Computed values

Calculations on a near-interface V_As plus Cl for Al2O3 on As-terminated In0.5Ga0.5As(001) (distance from interface 1 1.1 Å, within In0.5Ga0.5As, upper (001) face ending in As and adjoining Al2O3) with TASK (remark: one site in one model; a metastable level in HSE06; includes a wider rearrangement of the stack; its depth differs with its charge; the same calculation in HSE06 missed its lab check) yield a trap energy ET − EV for the +1/0 transition, with respect to the In0.5Ga0.5As valence band of 0.41 eV.